formula	system	method	remark	Ni 2p3/2 BE shift from the substrate signal [eV]
clean (010) face of orthorhombic NiSi (Pnma, shortest axis b)	surface Ni atom (bonded to 3 Si, and to N of the adsorbate; level with the adsorbate-free surface's top heavy atom) beside reacted NO (split into N (on Ni and Si) and O (on Si)), surface coverage 0.89 nm⁻²	RPBE ΔSCF on r2SCAN+rVV10 geometries	its lab check passed, but had no case like this; the thin slab distorts; the surface is metastable, as it has a lower form; other products may be lower	-1.07